DFT results

Task: estimate the Meep, on r²SCAN result for Tb3ThN4 (Cmmm, no. 65).
Answer: ER of the wire-grid polarizer (WGP) at 365 nm 10.3 dB and WGP transmittance at 365 nm 76 %

Q: What does r2SCAN meta-GGA give for CoNiPt2 (P4/mmm, no. 123)?
A: The formation energy is -0.13 eV/atom.